Calculated properties

Formula & Functional & Remark & d$_{min}$(adatom–Ru) at the lowest-energy adsorption site [angstrom] & Adatom z coordinate at its ground-state site, with the clean surface's topmost atom at z = 0 [angstrom] & Bader charge q in the most favorable site [e] & Size of the adatom's Hirshfeld spin moment at its lowest-energy binding site [μB] \\
\hline
single tungsten adatom on Ru(0001) whose surface layer is a quarter Al & DFT-PBEsol & the added element's arrangement is assumed & 2.33 & 1.51 & 0.44 & 0.00 \\